Calculated properties

dried amorphous SiO2, with strained, exposed Si and 1.4 free OH per nm², surface O atom (bonded to Si, and to Hf of the adsorbate; 0.9 Å below the adsorbate-free surface's top heavy atom; one of 2 alike) beside reacted HfBr4 (split into Br3Hf (on O and Si) and Br (on Si)), coverage 0.69 per nm²; PBEsol ΔSCF on r2SCAN+rVV10 geometries (remark: its lab check passed, but had no case like this; one small patch, and a learned potential made the glass; the surface is metastable, as it has a lower form; other products may be lower); O 1s core ionization energy (relative to the vacuum level of the surface with no adsorbate, calibrated using one experimental peak): 536.91 eV; O 1s binding energy shift relative to the substrate peak: -1.27 eV
InGaZnO4 (P2/m), interstitial N, Ga and Zn ordered in rows, charge +1, spin 1, about Cs symmetry, nucleus: In with 6 O at 2.10 to 2.31 Å, 2.95 Å from the atom with the most spin; HSE06 (remark: this charge is never the stable one); NQCC of ¹¹⁵In: 207 MHz; quadrupolar asymmetry parameter η_Q: 0.20; net unpaired spin inside the atomic Voronoi polyhedron: 0.007 electrons; N_s↑ − N_s↓ in the atom's PAW sphere: 0.002 electrons; spin-up minus spin-down p occupation in the atom's PAW sphere: 0.004 electrons; d-projected spin magnetization within the atom's PAW sphere: 0.004 electrons